Simulation summary

compound; space group; case; method; result
L12 NbZn3; Pm-3m, #221; -; PET-OMAD-S (machine-learned potential); "shear modulus (VRH average) 70.91 GPa; VRH Young's modulus 180.8 GPa; elastic constant C11 205.2 GPa; elastic constant C12 98.12 GPa; elastic constant C44 85.60 GPa; Poisson's ratio (Hill) 0.275"
cubic BaS; Fm-3m, #225; keeping the SrS lattice; PBEsol; "shear modulus (VRH average) 30.74 GPa; VRH Young's modulus 83.60 GPa; elastic constant C11 234.8 GPa; elastic constant C12 31.43 GPa; elastic constant C44 9.60 GPa"